Calculated properties

Formula & Case & Functional & Remark & Result \\
\hline
anatase titanium dioxide & Sc on the Ti site, spin-polarized, total moment 1 μB at charge state 0 and 0 μB at charge state -1 & DD-r2SCAN & the same atoms are lower as another defect; such values missed their lab check & effective mode energy in charge state 0, one-dimensional 0/-1 configuration coordinate 39 meV; structural relaxation energy of the q = -1 state from the atomic positions of the q = 0 state 1.51 eV; HR factor, q = -1, starting at the q = 0 geometry 32; effective mode energy in charge state -1, one-dimensional 0/-1 configuration coordinate 43 meV; emission linewidth at 0 K for electron capture by the 0 charge state 0.63 eV \\
monoclinic gallium(III) oxide & vacancy-Li pair (Va$_{\mathrm{O}}$–Li$_{\mathrm{Ga}}$), Ga site: 4-fold O coordination, mean distance 1.84 Å, O site: 3-fold Ga coordination, mean distance 1.91 Å, net moment 1 μB (q = +1) and 0 μB (q = 0) & DFT-r2SCAN & such values missed their lab check & effective mode energy in charge state +1, one-dimensional +1/0 configuration coordinate 30 meV; structural relaxation energy of the q = 0 state from the atomic positions of the q = +1 state 1.13 eV; HR factor, q = 0, starting at the q = +1 geometry 26; effective mode energy in charge state 0, one-dimensional +1/0 configuration coordinate 38 meV; emission linewidth at 0 K for electron capture by the +1 charge state 0.59 eV \\